Computed values

[rev-vdW-DF2] reaction H2* + F* → HF* + H* on Mo/Si-terminated tetragonal MoSi2(110): H-H distance in the transition state (breaking bond) = 1.16 Å, H-F distance in the transition state (forming bond) = 1.10 Å, magnitude of the transition state's imaginary frequency (rigid slab) = 291 cm-1, net Bader charge on the adsorbate in the transition state = -0.61 e, zero-point correction to the forward barrier = -0.03 eV